tungsten silicide (WSi₂), large monolayer-high island on the (110) surface, C11b structure, unreconstructed, Wulff shape at 0 K from the step along [1-10], the step along [1-11], the step along [3-31] and the step along [001] / r2SCAN+rVV10 on rescaled PBEsol geometries (remark: this method missed its lab check; not converged with the slab's thickness or the k-mesh; the unreconstructed terrace may be unstable against steps; sensitive to numerical error, as the lowest step costs so little) / island aspect ratio (maximum width/minimum width): 269.73 / total length of steps along [1-10], normalized to the island perimeter: 100 % / total length of steps along [1-11], normalized to the island perimeter: 0.0 % / total length of steps along [3-31], normalized to the island perimeter: 0.0 % / total length of steps along [001], normalized to the island perimeter: 0.0 %